Computed values

crystal	space group	method	remark	result
Ti4NbC4	I4/m	r2SCAN	-	elongation of the equilibrium shape 1; flatness of the equilibrium shape 1.12; share of the equilibrium shape on its main form of face 63 %; mean surface energy of the equilibrium shape 2.008 J/m²; formation energy of a 5 nm particle -0.670 eV per atom; sphericity of the equilibrium shape 0.81
alpha-zirconium monosilicide	-	r2SCAN	-	elongation of the equilibrium shape 1.13; flatness of the equilibrium shape 1.05; share of the equilibrium shape on its main form of face 35 %; mean surface energy of the equilibrium shape 1.77 J/m²; formation energy of a 5 nm particle -0.726 eV per atom; sphericity of the equilibrium shape 0.92
tungsten phosphide W<sub>2</sub>P<sub>3</sub>	C2/m, No. 12	r2SCAN	-	elongation of the equilibrium shape 1.05; flatness of the equilibrium shape 1.301; share of the equilibrium shape on its main form of face 41 %; mean surface energy of the equilibrium shape 1.40 J/m²; formation energy of a 5 nm particle -0.212 eV per atom; sphericity of the equilibrium shape 0.88
HfVMo	Imma	r2SCAN	-	elongation of the equilibrium shape 1; flatness of the equilibrium shape 1.01; mean surface energy of the equilibrium shape 2.619 J/m²; formation energy of a 5 nm particle 0.202 eV per atom; sphericity of the equilibrium shape 0.97
Zr8In	I4/mmm	r2SCAN+rVV10	-	elongation of the equilibrium shape 1.02; flatness of the equilibrium shape 1; share of the equilibrium shape on its main form of face 36 %; mean surface energy of the equilibrium shape 1.84 J/m²; formation energy of a 5 nm particle 0.228 eV per atom; sphericity of the equilibrium shape 0.96
intermetallic LiTcSn<sub>4</sub>	I4/mcm, No. 140	r2SCAN+rVV10	-	elongation of the equilibrium shape 1; flatness of the equilibrium shape 1.43; share of the equilibrium shape on its main form of face 22 %; mean surface energy of the equilibrium shape 1.00 J/m²; formation energy of a 5 nm particle 0.026 eV per atom; sphericity of the equilibrium shape 0.95
gamma2-Mn<sub>5</sub>Al<sub>8</sub>	R3m, No. 160	r2SCAN	-	elongation of the equilibrium shape 1.01; flatness of the equilibrium shape 1; mean surface energy of the equilibrium shape 1.39 J/m²; formation energy of a 5 nm particle -0.021 eV per atom; sphericity of the equilibrium shape 0.95
Ca3Bi2Sb	P63/mcm	r2SCAN+rVV10	-	elongation of the equilibrium shape 1; flatness of the equilibrium shape 1.05; share of the equilibrium shape on its main form of face 57 %; mean surface energy of the equilibrium shape 0.63 J/m²; formation energy of a 5 nm particle -0.814 eV per atom; sphericity of the equilibrium shape 0.93
zirconium aluminum oxide Zr<sub>6</sub>AlO	R-3, No. 148	r2SCAN	-	elongation of the equilibrium shape 1; flatness of the equilibrium shape 1.04; share of the equilibrium shape on its main form of face 40 %; mean surface energy of the equilibrium shape 1.687 J/m²; formation energy of a 5 nm particle -0.561 eV per atom; sphericity of the equilibrium shape 0.95
titanium arsenide Ti<sub>5</sub>As<sub>3</sub>	Pnma, No. 62	r2SCAN+rVV10	-	elongation of the equilibrium shape 1.09; flatness of the equilibrium shape 1.08; share of the equilibrium shape on its main form of face 26 %; mean surface energy of the equilibrium shape 1.719 J/m²; formation energy of a 5 nm particle -0.790 eV per atom; sphericity of the equilibrium shape 0.95
LaGa2	P6/mmm	r2SCAN+rVV10	-	elongation of the equilibrium shape 1; flatness of the equilibrium shape 1.07; mean surface energy of the equilibrium shape 1.19 J/m²; formation energy of a 5 nm particle -0.592 eV per atom; sphericity of the equilibrium shape 0.91
intermetallic LiBa<sub>3</sub>Pb<sub>3</sub>	C2/m, No. 12	r2SCAN+rVV10	-	elongation of the equilibrium shape 1.15; flatness of the equilibrium shape 1.106; share of the equilibrium shape on its main form of face 28 %; mean surface energy of the equilibrium shape 0.57 J/m²; formation energy of a 5 nm particle -0.530 eV per atom; sphericity of the equilibrium shape 0.92
dysprosium selenide Dy<sub>5</sub>Se<sub>7</sub>	C2/m, No. 12	r2SCAN+rVV10	-	elongation of the equilibrium shape 1.03; flatness of the equilibrium shape 1.09; share of the equilibrium shape on its main form of face 49 %; mean surface energy of the equilibrium shape 0.75 J/m²; formation energy of a 5 nm particle -2.024 eV per atom; sphericity of the equilibrium shape 0.88
NaLiZnP<sub>2</sub>O<sub>7</sub>	P2<sub>1</sub>/c, No. 14	r2SCAN	-	elongation of the equilibrium shape 1.57; flatness of the equilibrium shape 1.11; share of the equilibrium shape on its main form of face 42 %; mean surface energy of the equilibrium shape 0.585 J/m²; formation energy of a 5 nm particle -2.305 eV per atom; sphericity of the equilibrium shape 0.86
D019 Fe<sub>3</sub>Ga	P6<sub>3</sub>/mmc, No. 194	r2SCAN	-	elongation of the equilibrium shape 1.11; flatness of the equilibrium shape 1; share of the equilibrium shape on its main form of face 34 %; mean surface energy of the equilibrium shape 1.888 J/m²; formation energy of a 5 nm particle 0.095 eV per atom; sphericity of the equilibrium shape 0.95
β-magnesium molybdate	C2/m, No. 12	r2SCAN	-	elongation of the equilibrium shape 1.66; flatness of the equilibrium shape 1.029; share of the equilibrium shape on its main form of face 74 %; mean surface energy of the equilibrium shape 0.37 J/m²; formation energy of a 5 nm particle -2.445 eV per atom; sphericity of the equilibrium shape 0.79
hexagonal FeInO3	P63/mmc	r2SCAN	-	elongation of the equilibrium shape 1.015; flatness of the equilibrium shape 1; share of the equilibrium shape on its main form of face 40 %; mean surface energy of the equilibrium shape 1.33 J/m²; formation energy of a 5 nm particle -1.633 eV per atom; sphericity of the equilibrium shape 0.95
Sn<sub>2</sub>As<sub>2</sub>Te<sub>5</sub>	P-3m1, No. 164	r2SCAN+rVV10	-	elongation of the equilibrium shape 1; flatness of the equilibrium shape 1.95; share of the equilibrium shape on its main form of face 47 %; mean surface energy of the equilibrium shape 0.268 J/m²; formation energy of a 5 nm particle -0.032 eV per atom; sphericity of the equilibrium shape 0.84
TaAl2	Pnma	r2SCAN	-	elongation of the equilibrium shape 1.08; flatness of the equilibrium shape 1.02; share of the equilibrium shape on its main form of face 47 %; mean surface energy of the equilibrium shape 1.744 J/m²; formation energy of a 5 nm particle -0.083 eV per atom; sphericity of the equilibrium shape 0.90
intermetallic Hf<sub>5</sub>NiSn<sub>3</sub>	P6<sub>3</sub>/mcm, No. 193	r2SCAN	-	elongation of the equilibrium shape 1.11; flatness of the equilibrium shape 1; share of the equilibrium shape on its main form of face 46.3 %; mean surface energy of the equilibrium shape 1.50 J/m²; formation energy of a 5 nm particle -0.210 eV per atom; sphericity of the equilibrium shape 0.94
HgCdTe2	P-4m2	r2SCAN+rVV10	-	elongation of the equilibrium shape 1; flatness of the equilibrium shape 1.33; share of the equilibrium shape on its main form of face 34 %; mean surface energy of the equilibrium shape 0.296 J/m²; formation energy of a 5 nm particle -0.249 eV per atom; sphericity of the equilibrium shape 0.91
Zr2SnC MAX phase	P63/mmc	r2SCAN+rVV10	-	elongation of the equilibrium shape 1.21; flatness of the equilibrium shape 1; share of the equilibrium shape on its main form of face 40 %; mean surface energy of the equilibrium shape 2.00 J/m²; formation energy of a 5 nm particle -0.630 eV per atom; sphericity of the equilibrium shape 0.94
intermetallic Hf<sub>2</sub>Pb	P6<sub>3</sub>/mmc, No. 194	r2SCAN	-	elongation of the equilibrium shape 1.2; flatness of the equilibrium shape 1; share of the equilibrium shape on its main form of face 45 %; mean surface energy of the equilibrium shape 1.256 J/m²; formation energy of a 5 nm particle 0.170 eV per atom; sphericity of the equilibrium shape 0.95
Sc<sub>3</sub>Rh<sub>3</sub>SiP<sub>2</sub>	P-62m, No. 189	r2SCAN	-	elongation of the equilibrium shape 1; flatness of the equilibrium shape 1.02; share of the equilibrium shape on its main form of face 67 %; mean surface energy of the equilibrium shape 1.621 J/m²; formation energy of a 5 nm particle -1.194 eV per atom; sphericity of the equilibrium shape 0.94
Ca5SiO4(PO4)2	P212121	r2SCAN	with most of the surface rearranged	elongation of the equilibrium shape 1.06; flatness of the equilibrium shape 1.102; share of the equilibrium shape on its main form of face 31 %; mean surface energy of the equilibrium shape 0.85 J/m²; formation energy of a 5 nm particle -3.125 eV per atom; sphericity of the equilibrium shape 0.89
dysprosium diselenide (DySe<sub>2</sub>)	P4/nmm, No. 129	r2SCAN+rVV10	-	elongation of the equilibrium shape 1.08; flatness of the equilibrium shape 1; mean surface energy of the equilibrium shape 0.66 J/m²; formation energy of a 5 nm particle -1.716 eV per atom
nickel iridium boride NiIr<sub>3</sub>B<sub>3</sub>	R-3, No. 148	r2SCAN+rVV10	-	elongation of the equilibrium shape 1; flatness of the equilibrium shape 1.17; share of the equilibrium shape on its main form of face 34 %; mean surface energy of the equilibrium shape 2.224 J/m²; formation energy of a 5 nm particle -0.010 eV per atom; sphericity of the equilibrium shape 0.95
ScTi2PtN	I4/mcm	r2SCAN	-	elongation of the equilibrium shape 1; flatness of the equilibrium shape 1.008; share of the equilibrium shape on its main form of face 28 %; mean surface energy of the equilibrium shape 2.24 J/m²; formation energy of a 5 nm particle -1.185 eV per atom; sphericity of the equilibrium shape 0.95
LaGeBi	Cmcm, No. 63	r2SCAN+rVV10	-	elongation of the equilibrium shape 1.04; flatness of the equilibrium shape 1.129; share of the equilibrium shape on its main form of face 20 %; mean surface energy of the equilibrium shape 0.87 J/m²; formation energy of a 5 nm particle -0.650 eV per atom; sphericity of the equilibrium shape 0.96
platinum germanide Pt<sub>5</sub>Ge<sub>2</sub>	C2/c, No. 15	r2SCAN	-	elongation of the equilibrium shape 1.17; flatness of the equilibrium shape 1.15; share of the equilibrium shape on its main form of face 26.4 %; mean surface energy of the equilibrium shape 1.42 J/m²; formation energy of a 5 nm particle -0.176 eV per atom; sphericity of the equilibrium shape 0.93
strontium iron oxide Sr<sub>2</sub>FeO<sub>3</sub>	Immm, No. 71	r2SCAN	-	elongation of the equilibrium shape 1.02; flatness of the equilibrium shape 1.107; share of the equilibrium shape on its main form of face 36 %; mean surface energy of the equilibrium shape 0.82 J/m²; formation energy of a 5 nm particle -2.390 eV per atom; sphericity of the equilibrium shape 0.87
Cu3GaS4	I-42m	r2SCAN+rVV10	-	elongation of the equilibrium shape 1.03; flatness of the equilibrium shape 1; mean surface energy of the equilibrium shape 0.75 J/m²; formation energy of a 5 nm particle -0.403 eV per atom; sphericity of the equilibrium shape 0.94; share of the equilibrium shape on {001} 0.5 %